Simulation summary

KNbO3 with the perovskite structure ((111)-oriented film under 0% biaxial strain, space group R3m, pseudocubic axes with a ≤ b ≤ c, single domain, 0 K, constant strain) was studied in LDA (remark: the same calculation in r2SCAN+rVV10 missed its lab check; functionals give different space groups; seems to include a switch that may be irreversible; the cell is polar, so this may be a frozen ferroelectric's response; r2SCAN+rVV10 missed a lab check of how strain shifts anatase's soft mode), where its through-thickness polarization induced by a 1 MV/cm field (polarity with the stronger response) equals 25.57 μC/cm² and its energy-storage density W at 1 MV/cm normal to the film in the softer sense equals 2.17 J/cm³.

interstitial chlorine near the interface between amorphous SiO2 and the underlying amorphous InGaZnO4 (on the a-InGaZnO4 side, 0.1 Å from interface 2, bonds: 1 O at charge +1, 1 In and 1 Si at charge -1) was studied in TASK (remark: one site in one model; one charge is only metastable; the glass itself may hold the carrier; the same calculation in HSE06 missed its lab check), where its E(0/-1) − EV, with EV of amorphous InGaZnO4 equals -0.04 eV.

Within r2SCAN+rVV10, a ferroelectric Pca2_1 Hf0.5Zr0.5O2(001) film sandwiched between B-terminated TiB2(0001) electrodes under short-circuit conditions (film thickness 8 cation planes, chemically ordered alloy, AlB2-structured TiB2 strained in-plane to match the film, atomically sharp interfaces, single-domain state, P measured from cubic fluorite) (remark: not checked against measurements) is found to have a through-thickness electric field in the film (positive along P, negative against it) of 5.8 MV/cm.

the tetragonal P42/nmc phase of Hf0.5Zr0.5O2 with Gd (12.5% of cation sites) and Si (6.25% of cation sites), charge-balanced by vacancies on 3.12% of the O sublattice (0 GPa, Hf13Zr13Gd4Si2O62 quasirandom supercell, single configuration) was studied in LDA (remark: not checked against measurements; the tetragonal cell is distorted, and is tetragonal only on average), where its average high-frequency dielectric constant ε∞ equals 5.12.

Interstitial cobalt in indium antimonide (at the chemical-potential limit giving the lowest formation energy, Δμ(Co) = 0 eV (elemental reference)) was studied in r2SCAN+rVV10 with HSE06 band edges (remark: an unsure finite-size correction; a lower state may be missing; not converged with the cell's size; not checked against measurements), where its E_f(q = +2, EF = E_VBM) equals 1.58 eV.

An ordered monolayer of the sulfonic acid C10H5F17O3S (R-SO3H → RSO3* + H*, R = 1H,1H,2H,2H-perfluorodecyl, H* on a surface anion) on adsorbate-free monoclinic ZrO2(001) surface (surface density 2.48 molecules per nm², 2 in each cell) was studied in rev-vdW-DF2 (remark: not checked against measurements; the surface may rebuild to a lower form; includes a rearrangement of the surface), where its per-molecule reaction energy ΔEr (from the uncoated surface and gaseous reactant, ΔEr < 0 favorable) equals -3.45 eV and its SAM formation energy per area vs the unfunctionalized surface and gas-phase precursor (favorable when negative) equals -8.6 eV/nm².

A Ga atom (bonded to 5 O; 3.13 Å from the defect) at interstitial H (charge -1; as H on metal; nearest metals In at 1.8 Å, In at 1.9 Å, In at 2.8 Å, Ga at 3.1 Å and In at 3.5 Å) in a-In–Ga–Zn–O with cation ratio In:Ga:Zn = 5:1:6 was studied in r²SCAN (remark: not checked against measurements; a learned potential made the glass; usually not the lowest form at this charge; includes a lasting rearrangement of the glass; without the cell's charged background, about 0.2 eV higher per unit of positive charge; with the core hole its sign may differ), where its Ga 1s binding energy shift in the initial-state approximation, relative to the Ga mean in the pristine film equals -0.42 eV and its initial-state ΔBE(Ga 1s) vs. the same atom without the defect equals -0.45 eV.

An O atom (bonded to 1 In, 1 Ga and 2 Zn; 3.13 Å from the defect) at an O vacancy (charge 0; the missing O was bonded to 2 In, 1 Ga and 1 Zn; nearest metals Zn at 1.7 Å, Ga at 2.0 Å, In at 2.4 Å, In at 2.6 Å and Ga at 3.2 Å) in a-In–Ga–Zn–O with cation ratio In:Ga:Zn = 4:1:1 was studied in r²SCAN (remark: not checked against measurements; a learned potential made the glass; with the core hole its sign may differ), where its O 1s binding energy shift in the initial-state approximation, relative to the O mean in the pristine film equals -0.16 eV and its initial-state ΔBE(O 1s) vs. the same atom without the defect equals -0.30 eV.

Within r²SCAN, amorphous Ta50C25N25 with one added Zn atom (largest interstitial voids as initial sites, relaxed, arithmetic mean over sites) (remark: a learned potential made the glass) is found to have a QTAIM charge of Zn at the equilibrium position of 0.08 e, a volume of the Bader basin of Zn at its resting site of 12.5 Å3, a magnetic moment of Zn at its equilibrium site of 0 μB and a nearest-neighbor distance of Zn in the relaxed structure of 2.08 Å.

the product complex of the gas-phase ligand exchange Mo(N(CH3)2)4 + Al(CH3)3 → Mo(N(CH3)2)3(CH3) + Al(N(CH3)2)(CH3)2 (multiplicity = 1) was studied in ωB97X-V (remark: spin-contaminated), where its distance between the Al and N atoms that become bonded in the reaction equals 1.92 Å and its MBO of the Al–N bond that forms in the reaction equals 0.64.

Within harmonic transition-state theory on optB88-vdW//rev-vdW-DF2, the reaction SiHCl3* → SiCl3* + H* on Si-terminated NbSi2(10-12) precovered with 7.8 CH3 per nm² (1.53 nm² cell) (remark: the same calculation in rev-vdW-DF2 missed its lab check on clean surfaces' barriers; the surface itself rearranges; the layer rearranges into a higher form than its reference, and a lower one may exist; may include a further rebuilding of the surface; the saddle is mainly another motion than the bond's breaking; may be too fast, as any rise to the separated fragments isn't counted) is found to have a lg(k_fwd/s⁻¹) at 200 °C of -1.1, a lg(k_fwd/s⁻¹) at 300 °C of 1.2, a lg(k_fwd/s⁻¹) at 400 °C of 2.8 and a log10(reaction probability per collision from the gas) at 300 °C, site blocking by the layer ignored of -10.7.

pentamolybdenum trisilicide [I4/mcm] (W5Si3 structure, under uniaxial tensile stress along [100]) was studied in r²SCAN, where its strain energy at 1% tensile strain equals 1.6 meV per atom, its strain energy at 2.5% tensile strain equals 9.2 meV per atom, its strain energy at 5% tensile strain equals 33.9 meV per atom, its strain energy at 7.5% tensile strain equals 69.6 meV per atom, its strain energy at 10% tensile strain equals 112.9 meV per atom and its strain energy at 12.5% tensile strain equals 160.4 meV per atom.

Within HSE06, a defect pair of an aluminum substitutional and a magnesium substitutional in carbon [Fd-3m] (charge 0, spin 1/2, about Cs symmetry, nucleus: C with 4 C at 1.50 to 1.56 Å, 1.5 Å from the atom with the most spin, mean of 2 alike) is found to have an A(¹³C) principal value (smallest in magnitude) of -3.11 MHz, a middle principal component of the carbon-13 HFC tensor (ordered by magnitude) of -7.34 MHz, a ¹³C hyperfine tensor eigenvalue with the largest absolute value of -7.87 MHz and a core-polarization contribution to the ¹³C isotropic hyperfine coupling constant of -0.16 MHz.

Within LAK on r2SCAN geometries, an O atom (bonded to 3 Ga; 3.15 Å from the defect) at an O vacancy holding one H (charge +1; as H on metal; the missing O was bonded to 3 Ga; nearest metals Ga at 1.9 Å, Ga at 2.2 Å, Ga at 2.6 Å, Ga at 2.7 Å and Ga at 2.9 Å) in a-Ga2O3 (remark: such values missed their lab check; a learned potential made the glass) is found to have a ¹⁷O quadrupole coupling C_Q (eQV_zz/h) of 4.79 MHz.

Within RPBE//r2SCAN+rVV10, the reaction O-H* + MgCp2 → O-Mg(C5H5)* + CpH (first ligand exchange) on amorphous SiO2 with a surface OH density of 4.1 nm⁻² (1.45 nm² surface cell) (remark: not checked against measurements; a ligand has slipped in that state; one patch of a glass that a learned potential made; the reference surface relaxed to a lower form) is found to have an energy of adsorption of the unreacted species (exothermic taken as negative) of 0.27 eV.

the gas-phase ligand exchange CrO2Cl2 + Al(N(CH3)2)3 → CrO2(N(CH3)2)Cl + Al(N(CH3)2)2Cl was studied in ωB97M-V//ωB97X-D3(BJ), where its κ_Eckart (highest TS, 100 °C) equals 1, its κ_Eckart (highest TS, 200 °C) equals 1, its κ_Eckart (highest TS, 300 °C) equals 1 and its κ_Eckart (highest TS, 400 °C) equals 1.

An O atom (bonded to 2 In, 1 Ga and 1 Zn; to 1 In, 1 Ga and 1 Zn without the defect; 3.20 Å from the defect) at an O vacancy (charge 0; the missing O was bonded to 1 In, 1 Ga and 2 Zn; nearest metals Ga at 1.3 Å, Zn at 1.8 Å, Zn at 1.9 Å, In at 2.4 Å and In at 3.3 Å) in a-In–Ga–Zn–O with cation ratio In:Ga:Zn = 2:3:1 was studied in r²SCAN (remark: not checked against measurements; a learned potential made the glass; with the core hole its sign may differ), where its O 1s binding energy shift in the initial-state approximation, relative to the O mean in the pristine film equals -0.24 eV and its initial-state ΔBE(O 1s) vs. the same atom without the defect equals 0.09 eV.

Within optB88-vdW//rev-vdW-DF2, Rh(C2H4)2(acac) adsorbed on Rh(111) precovered with 1.3 acac per nm² (1.57 nm² cell, acac: acetylacetonate) (remark: the same calculation in rev-vdW-DF2 missed its lab check on clean surfaces) is found to have a surface binding energy of the adsorbate, Eb (negative if bound) of -2.42 eV.

Within LAK on r2SCAN geometries, an O atom (bonded to 3 Ga and 1 Zn; 2.61 Å from the defect) at an O vacancy holding two H (charge +2; as one H on metal and a hydroxyl; the missing O was bonded to 1 In, 1 Ga and 2 Zn; nearest metals Zn at 1.9 Å, Zn at 2.0 Å, Ga at 2.2 Å, In at 2.4 Å and Ga at 3.5 Å) in a-In–Ga–Zn–O with cation ratio In:Ga:Zn = 1:4:1 (remark: such values missed their lab check; a learned potential made the glass; the structure isn't a minimum in HSE06) is found to have a ¹⁷O quadrupole coupling C_Q (eQV_zz/h) of -3.72 MHz.

A neutral S atom on C's site in hydrogen-terminated 4H-SiC(11-20) surface (1.07 nm² surface cell) was studied in r2SCAN+rVV10 (remark: its k-points omit Γ, so the gap may be too wide), where its slab HOMO level with S in the first subsurface atomic layer, relative to vacuum equals -3.98 eV, its vacuum-aligned LUMO of the slab with sulfur in the second atomic layer equals -2.85 eV, its highest occupied level of the slab (with S in the third atomic layer, relative to vacuum) equals -3.12 eV and its lowest unoccupied level of the slab (with S in the third atomic layer, relative to vacuum) equals -2.04 eV.

Within RPBE//rev-vdW-DF2, the surface reaction SiCl3CH3(a) → CH3(a) + SiCl3(a) on NiSi(010) terminated by both Ni and Si atoms (cell with b < a < c) (remark: not checked against measurements) is found to have an energy of reaction with all species adsorbed separately of -0.47 eV.

the gas-phase conversion of TiCl4 to Ti(PH2)Cl3 via protonolysis by PH3 with release of HCl was studied in CCSD(T)//ωB97X-D3(BJ) (remark: the same calculation in ωB97M-V missed its lab check on transition metals' reaction enthalpies), where its reaction enthalpy ΔHr (298 K) equals 115.5 kJ/mol.

Within LAK ΔSCF on r2SCAN geometries, a Zn atom (with a share of the trapped electrons; neighbours O at 1.95, 2.09 and 2.14 Å; H at 2.18 Å; nearest metal Ga at 2.47 Å; 2.08 Å from the defect) at an O vacancy holding one H (charge -1; as H on metal; the missing O was bonded to 2 Ga and 1 Zn; nearest metals Ga at 1.9 Å, Zn at 2.1 Å, Ga at 2.6 Å, Zn at 3.0 Å and Zn at 3.1 Å) in a-GaZnO (Ga:Zn = 1:1) (remark: not checked against measurements; a learned potential made the glass; metals trap two of the electrons; without the cell's charged background, about 0.2 eV higher per unit of positive charge) is found to have a zinc 2p core-level binding energy minus its mean value in the film without defects of -0.06 eV.

An O atom (bonded to 1 In and 2 Zn; to 2 In and 2 Zn without the defect; 3.78 Å from the defect) at an O vacancy holding two H (charge +2; as one H on metal and a hydroxyl; the missing O was bonded to 3 In and 1 Zn; nearest metals Zn at 1.9 Å, In at 2.1 Å, In at 2.2 Å, Ga at 3.7 Å and In at 3.8 Å) in a-In–Ga–Zn–O with cation ratio In:Ga:Zn = 2:1:2 was studied in r²SCAN (remark: not checked against measurements; a learned potential made the glass; without the cell's charged background, about 0.2 eV higher per unit of positive charge; with the core hole its sign may differ), where its O 1s binding energy shift in the initial-state approximation, relative to the O mean in the pristine film equals -0.29 eV and its initial-state ΔBE(O 1s) vs. the same atom without the defect equals -0.07 eV.

the reaction MoCp(CO)2(NO)* + H* → Mo(CO)2(NO)* + CpH* on Mo(111) was studied in harmonic transition-state theory on optB88-vdW//rev-vdW-DF2 (remark: the same calculation in rev-vdW-DF2 missed its lab check on barriers; an adsorbate's ring lies on the surface, and has nearly left its metal; the saddle is only one stage's, and another may be higher; DFT didn't follow the whole path), where its log10 of the forward rate constant in s⁻¹ at 200 °C, per site at unit coverages equals -3.4, its log10 of the forward rate constant in s⁻¹ at 300 °C, per site at unit coverages equals -0.5 and its log10 of the forward rate constant in s⁻¹ at 400 °C, per site at unit coverages equals 1.5.

A Zr atom (bonded to 4 N, and to 2 Al of the surface) of intact adsorbed Zr(NMe2)4 on bare Al(111) (coverage 0.91 per nm²) was studied in RPBE ΔSCF on r2SCAN+rVV10 geometries (remark: not checked against measurements; less sure for a transition metal in a compound), where its core-level Zr 3d5/2 binding-energy shift (relative to Zr bonded to 4 N in gaseous Zr(NMe2)4, after adding the adsorbate-free surface's work function) equals -0.76 eV.

Within r2SCAN+rVV10, an antiparallel bilayer of WGe2N4 in AbBcBbA BaAcAaB stacking (stacking listed bottom to top, anions in uppercase) (remark: not checked against measurements) is found to have a valence band edge Ev relative to the upper vacuum level (at fractional position 0.03 along the line from Γ to K) of -5.254 eV, a layer-projected weight of the valence band maximum (VBM) on layer 1 from the bottom of 50 %, a layer-projected weight of the valence band maximum (VBM) on layer 2 from the bottom of 50 %, an energy of the conduction band bottom at K with the top-side vacuum level set to zero of -3.947 eV, a contribution of layer 1 from the bottom to the conduction band minimum of 50 % and a contribution of layer 2 from the bottom to the conduction band minimum of 50 %.

Within one-shot HSE06 on r2SCAN+rVV10 orbitals and geometries, an unsupported (112) nanosheet comprising 8 cationic layers of t-HfO2 (P42/nmc) (planes indexed using lattice constants 3.6, 3.6, 5.2 Å, after adsorption of 4 H2O on each face of the 36 Å² cell) (remark: not checked against measurements; it may have no barrier to the lower form; only metastable) is found to have an E − E_ref (ref.: bulk monoclinic P21/c with isolated H2O at 0 K) of 39.7 meV per cation.

Within PBEsol ΔSCF on r2SCAN geometries, an N atom (bonded to 4 Ti at 2.02 to 2.17 Å and 1 Al at 2.06 Å; bonded to the added Al; 0.3 Å into the electrode from the electrode's outer plane) at Al on Ti's site (in the electrode's outer plane) in a stack of TiN(001)/m-HfO2(010)/TiN(001) stack with 7.5 extra O atoms per nm² (remark: atoms' shifts narrowly missed their lab check; one small model of the interface) is found to have a N 1s chemical shift relative to the same atom in the absence of the defect of -0.26 eV, an initial-state contribution to the N 1s core-level shift relative to the same atom without the defect of -0.29 eV and a N 1s chemical shift due to final-state effects, relative to the same atom in the defect-free system of 0.03 eV.

A Ga atom (bonded to 4 O; 3.55 Å from the defect) at interstitial H (charge +1; as a hydroxyl; nearest metals Ga at 2.2 Å, Zn at 2.3 Å, Zn at 2.3 Å, Zn at 2.7 Å and Zn at 2.8 Å) in a-In–Ga–Zn–O with cation ratio In:Ga:Zn = 1:3:6 was studied in LAK on r2SCAN geometries (remark: such values missed their lab check; a learned potential made the glass; includes a lasting rearrangement of the glass), where its ⁷¹Ga quadrupole coupling constant (C_Q) equals 17.1 MHz.

Within optB88-vdW on rev-vdW-DF2 geometries, an ordered monolayer of the carboxylic acid C5H10O2 (R-COOH → RCOO* + ½ H2, R = butyl) on bare (110)-oriented tantalum surface (remark: this kind of calculation missed its lab check; at one density or more, a carboxylate has bent over, and binds through its carbon too) is found to have a most stable coverage by energy per molecule (among 3.72, 4.35 and 5.21) of 3.72 molecules/nm².

Within PBEsol on rescaled r2SCAN geometries, a suspended 0.81 nm diameter [110]-oriented nanowire of Mo3Al [Pm-3n] (24 atoms per unit cell, composition Al6Mo18) (remark: functionals differ widely on its moments; its moments gain little, and may vanish with more k-points) is found to have a largest local magnetic moment on any atom of 0.00 μB.